Simulation summary

CoNiCu (I4mm), (100) surface, 4.9 Å film / MACE-MPA-0 (machine-learned potential) / surface energy γ 2.04 J m⁻²
Ti2ZrO (Cmmm, No. 65), (100) surface, 9.3 Å film / PBE / surface energy γ 1.76 J m⁻²
Li2CaSiO4 (I-42m), (100) surface, 10.0 Å film / rigid-ion Morse (force field) / surface energy γ 1.24 J m⁻²
Pd2Ag3LiH4 (Amm2, No. 38), (010) surface, 6.9 Å film / PBE / surface energy γ 0.51 J m⁻²
ordered Sn0.5Si0.5O2 (I-4, No. 82), (100) surface, 5.3 Å film / PBE / surface energy γ 0.57 J m⁻²
ordered In0.5Ga0.5As (P3m1, No. 156), (11-20) surface, 10.5 Å film / PBEsol (remark: doubtful: it includes the strain energy of another functional's geometry) / surface energy γ 0.49 J m⁻²
CSi2 (P3m1), (11-20) surface, 4.8 Å film / PET-OMat-S (machine-learned potential) / surface energy γ 1.45 J m⁻²
BaScGa8 (C2/m), (010) surface, 6.9 Å film / rev-vdW-DF2 (remark: doubtful: it includes the strain energy of another functional's geometry) / surface energy γ 0.62 J m⁻²
AlCu2Ag2 (I4mm, No. 107), (110) surface, 4.2 Å film / PET-OMAD-S (machine-learned potential) / surface energy γ 1.23 J m⁻²
Co2Si (Pnma), (001) surface, 13.9 Å film / PBEsol / surface energy γ 2.65 J m⁻²
InAlSc2N4 (Cm, No. 8), (010) surface, 7.8 Å film / r2SCAN+D3(BJ)-ATM (remark: doubtful: it includes the strain energy of another functional's geometry) / surface energy γ 2.71 J m⁻²
Ga3As2P (I-4m2, No. 119), (100) surface, 8.0 Å film / LDA (remark: doubtful: it includes the strain energy of another functional's geometry) / surface energy γ 0.85 J m⁻²